First-principles data

NaLi3Zr2Se6 in C2 was studied in DFT-PBEsol (remark: doubtful), where its static dielectric constant equals 30.